Computed values

crystal & system & functional & theoretical band gap indirectness with SOC (E$_{dir}$ − E$_{g}$) [eV] \\
\hline
half-Heusler ZrRhBi & gap: HSE06, wavelength: 589, thickness: 500 & HSE06 (with PBE's spin-orbit coupling added) & 0.51 \\